{"compound": "zinc-blende GaAs", "space_group": "F-43m", "system": "Os on Ga's site, charge 0, spin 1/2, about C3v symmetry, nucleus: Os with 4 As at 2.38 to 2.40 Å, part of the defect and with the most spin", "method": "HSE06", "remark": "transition-metal guests' couplings missed their lab check; sensitive to the k-mesh; much of the isotropic part may be the PAW potential's error; the PAW potential made test molecules' isotropic parts too large; the orbital term is left out, and may be large; the isotropic part lacks core polarization; in a test radical the isotropic part was over 25% off the all-electron value", "smallest-magnitude principal Os-189 HFCC [MHz]": 75.6, "principal Os-189 HFCC of intermediate magnitude [MHz]": -181, "principal ¹⁸⁹Os hyperfine coupling constant of largest magnitude [MHz]": -181}
{"compound": "first transition state in the aqueous cleavage of the Si-H bond of SiH(SiH3)(OH)-H (a cluster model of silicon) by water", "system": "3 further explicit waters, in pure water, associative path; at this point: Si-O forms and 2 H transfers", "method": "B3LYP-D4/C-PCM", "Si–H distance to the leaving group [angstrom]": 1.564, "abs(ν_imag) [1/cm]": 732, "bond-forming Si–O distance [angstrom]": 1.855, "angle between the incoming and leaving groups at the reaction center [degrees]": 174}
{"compound": "O vacancy with added 2 F near the interface of SiO2 on Si0.75Ge0.25(001) strained to Si", "system": "d_int = 0.4 Å (in a-SiO2, from interface #1)", "method": "HSE06", "remark": "one site in one model; not checked against measurements", "total energy gain from adding 2 free F atoms, charge state +2 throughout [eV]": 11.26, "total energy gain from adding 2 free F atoms, charge state 0 throughout [eV]": 9.84, "energy released on binding 2 free F atoms, E_F = E_VBM of Si0.75Ge0.25 [eV]": 9.84, "E_b relative to 2 isolated F atoms (E_b > 0 if bound), E_F at midgap of Si0.75Ge0.25 [eV]": 9.84, "energy to remove 2 F atoms to the free-atom limit, Fermi level at the bottom of the Si0.75Ge0.25 conduction band [eV]": 9.84}
{"compound": "ZrO2(-111) (monoclinic, clean surface)", "system": "Cl atom (bonded to Si, and to Zr of the surface; Cl-Si 2.20 Å, Cl-surface Zr 2.71 Å) of intact adsorbed SiHCl3, adsorption density 0.75 nm⁻²", "method": "r2SCAN ΔSCF on r2SCAN+rVV10 geometries", "remark": "not checked against measurements; at best metastable, as a reacted form is lower", "Cl 2p3/2 XPS chemical shift referenced to the Cl atom bonded to Si in the free SiHCl3 molecule [eV]": -2.09, "initial-state component of the Cl 2p3/2 binding energy shift with respect to Cl bound to Si in gaseous SiHCl3 [eV]": -0.48, "final-state contribution to the Cl 2p3/2 core-level shift relative to Cl bonded to Si in gas-phase SiHCl3 [eV]": -1.61}
{"compound": "one Sr atom on free-standing monolayer 1H-MoTe2 with two Te vacancies, one in each face and as close as they can be", "method": "HSE06+rVV10 on r2SCAN+rVV10 geometries", "remark": "the same calculation in r2SCAN+rVV10 missed its lab check", "E_bind at the most favourable binding site, free-atom reference, positive when bound [eV]": 5.43, "energy at the penetration transition state, referenced to the free atom [eV]": -3.10, "energy relative to an adatom on the pristine sheet at its deepest site [eV]": -3.95, "transition-state energy for passing through the sheet, relative to an adatom on the pristine sheet [eV]": -1.61}
{"compound": "perovskite SrTiO3 with 6 Ba for Sr and 6 Hf for Ti in 8 formula units", "system": "one quasi-random cell, stress-free, space group Cm, pseudocubic axes a ≤ b ≤ c", "method": "LDA", "remark": "not checked against measurements; omits the quantum motion that keeps real SrTiO3 non-polar; includes local shifts around the defects", "mean polar displacement Δ_Ti along a [angstrom]": 0.032, "site-averaged Ti polar displacement δ_b [angstrom]": 0.032, "c component of the average Ti polar displacement [angstrom]": 0.143}
{"compound": "NH2/NH-terminated β-Si3N4(10-10) (4.5 NH2 nm⁻², 4.5 NH nm⁻²)", "system": "gain peak (mostly the N-H stretch of weakly hydrogen-bonded NH bonded to two Si; the 3rd highest in wavenumber of 3 such) in the infrared difference spectrum (after less before, reacting groups only, field normal to the surface, 20 cm-1 line width) of the step N-H* + HfCl4 → N-HfCl3* + HCl, cell area 1.3 nm²", "method": "r2SCAN+rVV10", "remark": "not checked against measurements; the product may have lower forms", "increase in infrared intensity per cell (equivalent single line of the same height) [km/mol]": 40}
{"compound": "amorphous In-Zn oxide (In:Zn = 1:1)", "system": "In atom (bonded to 6 O at 2.07 to 2.33 Å), defect-free, quenched sample 5", "method": "r2SCAN with semicore states", "remark": "such values missed their lab check, which had only other elements; a learned potential made the glass", "quadrupole coupling constant C_Q of ¹¹⁵In [MHz]": -224}
{"compound": "decomposition of chemisorbed or physisorbed CH3CH(CH3)C(CH3)CH3 to surface-bound CH3C(CH3)C(CH3)CH3 and H on Al/Ru-terminated RuAl(110)", "method": "optB88-vdW//rev-vdW-DF2", "remark": "the same calculation in rev-vdW-DF2 missed its lab check", "E_a from the adsorbed reactant [eV]": 0.02}
{"compound": "free-standing (100) slab of antipolar orthorhombic (Pbca) Hf0.5Zr0.5O2 with 6 cation layers", "system": "planes indexed in a 10.0 × 5.2 × 5.1 Å lattice, alternating hafnium and zirconium planes, oxygen adatoms bound as peroxide at 2 per 27 Å² on each face", "method": "r2SCAN+rVV10", "remark": "not checked against measurements", "cation layer 1–2 spacing (surface layer = 1, avg. of both sides) [angstrom]": 2.354, "cation layer 2–3 spacing (surface layer = 1, avg. of both sides) [angstrom]": 2.698, "cation layer 3–4 spacing (surface layer = 1, avg. of both sides) [angstrom]": 2.319}
{"compound": "thermal CoSi2 ALD on Co/Si-terminated CoSi2(110) using Co(iPr-dad)2/Si2H6 cycles", "system": "doses: 10 Pa for 2 s then 100 Pa for 10 s, with 5 s purges, iPr-dad: 1,4-diisopropyl-1,4-diazabutadiene", "method": "a mean-field microkinetic model on rev-vdW-DF2 (worse than guessing on published processes)", "remark": "this model missed its lab check; the model has no sink for the precursor's carbon, so any that stays limits growth; no growth of CoSi2, with solid C favoured; that may be false, as this functional puts deposition too far uphill", "net Co atom uptake per ALD cycle at 200 °C [atoms/nm²]": 0.00, "net Si atom uptake per ALD cycle at 200 °C [atoms/nm²]": 0.00, "net Co atom uptake per ALD cycle at 300 °C [atoms/nm²]": 0.00, "net Si atom uptake per ALD cycle at 300 °C [atoms/nm²]": 0.00, "net Co atom uptake per ALD cycle at 400 °C [atoms/nm²]": 0.00, "net Si atom uptake per ALD cycle at 400 °C [atoms/nm²]": 0.00}
{"compound": "a-InGaZnO (In:Ga:Zn = 2:1:3)", "system": "O atom (bonded to 1 Ga and 3 Zn; 2.52 Å from the defect) at interstitial H (charge -1; as H on metal; nearest metals Zn at 1.7 Å, In at 1.8 Å, Zn at 2.7 Å, Zn at 2.8 Å and Zn at 3.0 Å)", "method": "HSE06 on r2SCAN geometries", "remark": "such values missed their lab check; a learned potential made the glass; usually not the lowest form at this charge; includes a lasting rearrangement of the glass; the sign means little, as η is near 1", "¹⁷O quadrupolar coupling constant C_Q [MHz]": 2.04}
{"compound": "hexagonal wurtzite Al0.67Sc0.33N(0001) slab between the Ti-terminated (111) surfaces of two TiN electrodes shorted together", "system": "8 cation planes thick, ordered alloy with zigzag chains of the rarer cation, rock-salt TiN strained to fit the film, single domain, with Si in place of all the outermost cations at its top interface, polarized toward the top interface", "method": "LDA on r2SCAN+rVV10 geometries", "remark": "not checked against measurements; the electrode is strained by up to 5.6%", "ΔΦ_Bn (top interface, vs. stoichiometric interface) [eV]": 0.10}
{"compound": "polar Pca2₁ HfO2 with cation-site fractions of 6.25% Y and 3.12% Mo", "system": "σ = 0, single SQS configuration, Hf29Y2MoO64", "method": "HSE06", "remark": "not checked against measurements", "B_VRH [GPa]": 194, "shear modulus (Voigt–Reuss–Hill average) [GPa]": 109}
{"compound": "exchange reaction Ga(C2H5)3(g) + GeH4(g) → GaH(C2H5)2(g) + GeH3CH2CH3(g)", "method": "ωB97X-D3(BJ)", "bond length r(Ga–C) (reactant 1, reacting bond) [angstrom]": 1.98, "BO_Mayer(Ga–C) of the reacting bond in reactant 1": 1.01, "net charge on the Ga atom in reactant 1 by Hirshfeld partitioning [e]": 0.50, "Ge–H bond length (reacting bond, second reactant) [angstrom]": 1.53, "Mayer bond index for the Ge-H bond that reacts in the second reactant": 0.96, "Hirshfeld charge of the germanium atom in the second reactant [e]": 0.24}
{"compound": "bare β-Ga2O3(010)", "system": "C atom (in C2H6Ga; bonded to 3 H and Ga; C-Ga 1.94 Å) of reacted GaMe3 (split into C2H6Ga (on O) and CH3 (on Ga)), coverage 0.73 per nm²", "method": "PBEsol ΔSCF on r2SCAN+rVV10 geometries", "remark": "its lab check passed, but had no case like this; the surface is metastable, as it has a lower form; other products may be lower", "C 1s core ionization energy (relative to the vacuum level of the surface with no adsorbate, calibrated using one experimental peak) [eV]": 289.39}
{"compound": "the product complex of the gas-phase ligand exchange HfH3Cl + SiH4 → HfH4 + SiH3Cl", "system": "singlet", "method": "ωB97X-D3(BJ)", "Si-Cl bond distance (bond that forms during the reaction) [angstrom]": 2.09, "Mayer bond order for the silicon–chlorine bond established in the course of the reaction": 1.13}
{"compound": "decomposition of WOCl4* to WOCl3* + Cl* over silicon-terminated tetragonal WSi2(112) with preadsorbed tungsten (18.5 atoms/nm²)", "system": "surface cell area 1.24 nm²", "method": "rev-vdW-DF2", "remark": "this method missed its lab check on clean surfaces' barriers; the layer is metastable; further bonds break past the saddle", "transition-state energy relative to the gas-phase reactant [eV]": -7.20}
{"compound": "gaseous MoO(OSi(OSiH3)3)(NH2)Br2", "method": "ωB97X-D3(BJ)", "magnitude of the dipole moment [D]": 3.73}
{"compound": "diffusion of the interstitial O along the coincidence interface of RuAl(110) with O-terminated α-quartz SiO2(0001)", "system": "10:6 surface unit cells, twist angle 0°, in-plane strain in SiO2 of 1.1% and -1%", "method": "r2SCAN", "remark": "this method missed its lab check; an idealized interface; the host has moments that may be an artifact; not relaxed in its magnetic state; the interface was relaxed in a higher electronic state", "migration barrier E_m, [001] direction [eV]": 2.45, "migration barrier E_m, [1-10] direction [eV]": 2.25, "lowest activation energy for migration along the boundary minus that in the bulk [eV]": 0.66, "migration barrier in the easiest direction minus the bulk's, plus the segregation energy [eV]": -2.50}
{"compound": "clean (110) facet of In0.5Ga0.5As", "system": "etch step Cl2(g) → Cl (on 1 As) + Cl (on 1 Ga) (Cl2 breaking its Cl-Cl bond), 1.46 nm² surface cell", "method": "RPBE//r2SCAN+rVV10", "remark": "not checked against measurements; the alloy is an ordered stand-in", "reaction energy from separated reactants to product [eV]": -2.10}
{"compound": "α-quartz SiO2(0001) with a surface F density of 9.7 nm⁻²", "system": "etch step (*O)SiF3 + H2O(g) → *OH + SiF3(OH)(g) (H2O breaking the last Si-O back bond; once the site has reacted with 1 HF), 1.44 nm² surface cell", "method": "HSE06-D3(BJ)//r2SCAN+rVV10", "remark": "one edge is a state of the slab's back", "lowest unoccupied orbital energy ε_LUMO of the slab relative to E_vac (post-step, any volatile product removed) [eV]": -2.45}
{"compound": "indium gallium oxide (amorphous, 1 In per 2 Ga)", "system": "Ga atom (bonded to 4 O; 3.16 Å from the defect) at interstitial H (charge -1; as H on metal; nearest metals In at 1.9 Å, In at 2.0 Å, Ga at 3.2 Å, Ga at 3.2 Å and In at 3.5 Å)", "method": "r2SCAN", "remark": "such values missed their lab check; a learned potential made the glass; usually not the lowest form at this charge; includes a lasting rearrangement of the glass; the sign means little, as η is near 1", "⁷¹Ga quadrupolar coupling constant C_Q [MHz]": -13.6, "quadrupolar asymmetry parameter η_Q": 0.92}
{"compound": "indium zinc oxide (amorphous, 2 In per 1 Zn)", "system": "Zn atom (bonded to 4 O; 3.92 Å from the defect) at interstitial H (charge -1; as H on metal; nearest metals Zn at 1.7 Å, In at 2.1 Å, In at 2.2 Å, In at 3.0 Å and In at 3.0 Å)", "method": "r2SCAN", "remark": "not checked against measurements; a learned potential made the glass; usually not the lowest form at this charge; without the cell's charged background, about 0.2 eV higher per unit of positive charge; with the core hole its sign may differ", "Zn 1s BE shift (initial state only) vs. mean Zn BE of the defect-free film [eV]": -0.05, "initial-state ΔBE(Zn 1s) vs. the same atom without the defect [eV]": 0.00}